Calculated properties

| Crystal | System | Theory | Remark | Result |
|---|---|---|---|---|
| neon–rhenium neutral-atom pair in isolation | lowest electronic state found, relative to the separated-atom limit | scalar-relativistic PBE0 | not checked against measurements | interatomic potential energy U(r) at r = 0.25 Å 7166.8 eV; interatomic potential energy U(r) at r = 0.3 Å 4595.1 eV; interatomic potential energy U(r) at r = 0.35 Å 3053.4 eV; interatomic potential energy U(r) at r = 0.4 Å 2112.7 eV; interatomic potential energy U(r) at r = 0.45 Å 1508.0 eV; interatomic potential energy U(r) at r = 0.5 Å 1096.6 eV |
| an isolated pair of neutral Ne and Ba atoms | lowest electronic state found, relative to the separate atoms | scalar-relativistic LDA | not checked against measurements | interatomic potential energy U(r) at r = 1.2 Å 39.86 eV; interatomic potential energy U(r) at r = 1.3 Å 27.52 eV; interatomic potential energy U(r) at r = 1.4 Å 19.18 eV; interatomic potential energy U(r) at r = 1.5 Å 13.33 eV; interatomic potential energy U(r) at r = 1.6 Å 9.170 eV; interatomic potential energy U(r) at r = 1.8 Å 4.174 eV |
| helium–mercury neutral-atom pair in isolation | lowest electronic state found, relative to the separated-atom limit | scalar-relativistic CCSD(T) | not checked against measurements | interatomic potential energy U(r) at r = 1.4 Å 5.949 eV; interatomic potential energy U(r) at r = 1.5 Å 4.309 eV; interatomic potential energy U(r) at r = 1.6 Å 3.156 eV; interatomic potential energy U(r) at r = 1.8 Å 1.728 eV; interatomic potential energy U(r) at r = 2 Å 0.953 eV; interatomic potential energy U(r) at r = 2.2 Å 0.521 eV |
| rhenium–platinum neutral-atom pair in isolation | lowest electronic state found, relative to the separated-atom limit | scalar-relativistic LDA | not checked against measurements; lacks spin-orbit coupling, which matters here | interatomic potential energy U(r) at r = 1.8 Å 0.242 eV; interatomic potential energy U(r) at r = 2 Å -3.979 eV; interatomic potential energy U(r) at r = 2.2 Å -5.051 eV |
| vanadium–indium neutral-atom pair in isolation | lowest electronic state found, relative to the separated-atom limit | scalar-relativistic r2SCAN | not checked against measurements | interatomic potential energy U(r) at r = 0.6 Å 1035.3 eV; interatomic potential energy U(r) at r = 0.7 Å 587.8 eV; interatomic potential energy U(r) at r = 0.8 Å 355.0 eV; interatomic potential energy U(r) at r = 0.9 Å 226.0 eV |
| niobium–indium neutral-atom pair in isolation | lowest electronic state found, relative to the separated-atom limit | scalar-relativistic ωB97M-V | not checked against measurements | interatomic potential energy U(r) at r = 0.8 Å 583.1 eV; interatomic potential energy U(r) at r = 0.9 Å 355.8 eV; interatomic potential energy U(r) at r = 1 Å 226.3 eV; interatomic potential energy U(r) at r = 1.1 Å 148.6 eV; interatomic potential energy U(r) at r = 1.2 Å 99.63 eV; interatomic potential energy U(r) at r = 1.3 Å 67.33 eV |
| helium–indium neutral-atom pair in isolation | lowest electronic state found, relative to the separated-atom limit | scalar-relativistic CCSD(T) | not checked against measurements | interatomic potential energy U(r) at r = 0.07 Å 11401.3 eV; interatomic potential energy U(r) at r = 0.1 Å 6611.3 eV; interatomic potential energy U(r) at r = 0.125 Å 4561.6 eV; interatomic potential energy U(r) at r = 0.15 Å 3317.9 eV; interatomic potential energy U(r) at r = 0.2 Å 1970.2 eV; interatomic potential energy U(r) at r = 0.25 Å 1280.3 eV |
| an isolated pair of neutral Ga and Ir atoms | lowest electronic state found, relative to the separate atoms | scalar-relativistic Hartree-Fock | not checked against measurements; lacks spin-orbit coupling, which matters here | interatomic potential energy U(r) at r = 1.6 Å 11.57 eV; interatomic potential energy U(r) at r = 1.8 Å 3.677 eV; interatomic potential energy U(r) at r = 2 Å 0.719 eV; interatomic potential energy U(r) at r = 2.2 Å -0.515 eV |
| silver–lead neutral-atom pair in isolation | lowest electronic state found, relative to the separated-atom limit | scalar-relativistic LDA | not checked against measurements | interatomic potential energy U(r) at r = 0.4 Å 8472.4 eV; interatomic potential energy U(r) at r = 0.45 Å 5921.1 eV; interatomic potential energy U(r) at r = 0.5 Å 4279.7 eV; interatomic potential energy U(r) at r = 0.6 Å 2399.0 eV; interatomic potential energy U(r) at r = 0.7 Å 1388.2 eV; interatomic potential energy U(r) at r = 0.8 Å 824.1 eV |
| helium–gold neutral-atom pair in isolation | lowest electronic state found, relative to the separated-atom limit | scalar-relativistic ωB97M-V | not checked against measurements | interatomic potential energy U(r) at r = 1.4 Å 3.387 eV; interatomic potential energy U(r) at r = 1.5 Å 2.315 eV; interatomic potential energy U(r) at r = 1.6 Å 1.632 eV; interatomic potential energy U(r) at r = 1.8 Å 0.872 eV; interatomic potential energy U(r) at r = 2 Å 0.489 eV; interatomic potential energy U(r) at r = 2.2 Å 0.274 eV |
| silicon–tellurium neutral-atom pair in isolation | lowest electronic state found, relative to the separated-atom limit | scalar-relativistic LDA | not checked against measurements | interatomic potential energy U(r) at r = 0.25 Å 7740.3 eV; interatomic potential energy U(r) at r = 0.3 Å 5159.6 eV; interatomic potential energy U(r) at r = 0.35 Å 3570.1 eV; interatomic potential energy U(r) at r = 0.4 Å 2513.5 eV; interatomic potential energy U(r) at r = 0.45 Å 1817.8 eV; interatomic potential energy U(r) at r = 0.5 Å 1349.5 eV |
| scandium–tungsten neutral-atom pair in isolation | lowest electronic state found, relative to the separated-atom limit | scalar-relativistic LDA | not checked against measurements | interatomic potential energy U(r) at r = 0.7 Å 625.2 eV; interatomic potential energy U(r) at r = 0.8 Å 362.6 eV; interatomic potential energy U(r) at r = 0.9 Å 214.3 eV |
| argon–zinc neutral-atom pair in isolation | lowest electronic state found, relative to the separated-atom limit | scalar-relativistic ωB97M-V | not checked against measurements | interatomic potential energy U(r) at r = 3 Å 0.128 eV; interatomic potential energy U(r) at r = 3.25 Å 0.048 eV; interatomic potential energy U(r) at r = 3.5 Å 0.011 eV |
| titanium–lutetium neutral-atom pair in isolation | lowest electronic state found, relative to the separated-atom limit | scalar-relativistic MP2 | not checked against measurements | interatomic potential energy U(r) at r = 1.1 Å 76.38 eV; interatomic potential energy U(r) at r = 1.2 Å 47.54 eV; interatomic potential energy U(r) at r = 1.8 Å 1.726 eV; interatomic potential energy U(r) at r = 2.2 Å -1.089 eV |
| an isolated pair of neutral Mg and Ba atoms | lowest electronic state found, relative to the separate atoms | scalar-relativistic Hartree-Fock | not checked against measurements | interatomic potential energy U(r) at r = 1.1 Å 92.30 eV; interatomic potential energy U(r) at r = 1.2 Å 67.87 eV; interatomic potential energy U(r) at r = 1.3 Å 50.42 eV; interatomic potential energy U(r) at r = 1.4 Å 37.21 eV; interatomic potential energy U(r) at r = 1.5 Å 27.38 eV; interatomic potential energy U(r) at r = 1.6 Å 20.23 eV |
| an isolated pair of neutral Ga and Pt atoms | lowest electronic state found, relative to the separate atoms | scalar-relativistic Hartree-Fock | not checked against measurements; lacks spin-orbit coupling, which matters here | interatomic potential energy U(r) at r = 1.6 Å 10.21 eV; interatomic potential energy U(r) at r = 1.8 Å 2.578 eV; interatomic potential energy U(r) at r = 2 Å -0.254 eV |
| tantalum–tungsten neutral-atom pair in isolation | lowest electronic state found, relative to the separated-atom limit | scalar-relativistic r2SCAN | not checked against measurements | interatomic potential energy U(r) at r = 1 Å 258.1 eV |
| iron–yttrium neutral-atom pair in isolation | lowest electronic state found, relative to the separated-atom limit | scalar-relativistic ωB97M-V | not checked against measurements | interatomic potential energy U(r) at r = 2 Å 0.051 eV |
| neon–cadmium neutral-atom pair in isolation | lowest electronic state found, relative to the separated-atom limit | scalar-relativistic r2SCAN | not checked against measurements | interatomic potential energy U(r) at r = 3 Å 0.044 eV |
| silicon–cobalt neutral-atom pair in isolation | lowest electronic state found, relative to the separated-atom limit | scalar-relativistic ωB97M-V | not checked against measurements | interatomic potential energy U(r) at r = 0.5 Å 751.5 eV; interatomic potential energy U(r) at r = 0.6 Å 433.8 eV; interatomic potential energy U(r) at r = 0.7 Å 259.6 eV; interatomic potential energy U(r) at r = 0.8 Å 152.0 eV; interatomic potential energy U(r) at r = 0.9 Å 88.91 eV; interatomic potential energy U(r) at r = 1 Å 52.84 eV |
| argon–rhodium neutral-atom pair in isolation | lowest electronic state found, relative to the separated-atom limit | scalar-relativistic PBE0 | not checked against measurements | interatomic potential energy U(r) at r = 2 Å 1.169 eV; interatomic potential energy U(r) at r = 2.2 Å 0.478 eV; interatomic potential energy U(r) at r = 2.4 Å 0.315 eV; interatomic potential energy U(r) at r = 2.6 Å 0.231 eV; interatomic potential energy U(r) at r = 2.8 Å 0.121 eV; interatomic potential energy U(r) at r = 3 Å 0.064 eV |
| neon–chlorine neutral-atom pair in isolation | lowest electronic state found, relative to the separated-atom limit | scalar-relativistic CCSD(T) | not checked against measurements | interatomic potential energy U(r) at r = 1.6 Å 4.519 eV; interatomic potential energy U(r) at r = 1.8 Å 2.135 eV; interatomic potential energy U(r) at r = 2 Å 0.977 eV; interatomic potential energy U(r) at r = 2.2 Å 0.430 eV; interatomic potential energy U(r) at r = 2.4 Å 0.178 eV; interatomic potential energy U(r) at r = 2.6 Å 0.065 eV |
| nitrogen–tellurium neutral-atom pair in isolation | lowest electronic state found, relative to the separated-atom limit | scalar-relativistic Hartree-Fock | not checked against measurements | interatomic potential energy U(r) at r = 1 Å 70.60 eV; interatomic potential energy U(r) at r = 1.1 Å 44.57 eV; interatomic potential energy U(r) at r = 1.2 Å 26.94 eV; interatomic potential energy U(r) at r = 1.3 Å 15.73 eV; interatomic potential energy U(r) at r = 1.4 Å 8.858 eV; interatomic potential energy U(r) at r = 1.5 Å 4.772 eV |
| lithium–nitrogen neutral-atom pair in isolation | lowest electronic state found, relative to the separated-atom limit | scalar-relativistic Hartree-Fock | not checked against measurements | interatomic potential energy U(r) at r = 0.25 Å 371.6 eV; interatomic potential energy U(r) at r = 0.3 Å 246.3 eV; interatomic potential energy U(r) at r = 0.35 Å 168.2 eV; interatomic potential energy U(r) at r = 0.4 Å 118.2 eV; interatomic potential energy U(r) at r = 0.45 Å 85.42 eV; interatomic potential energy U(r) at r = 0.5 Å 63.54 eV |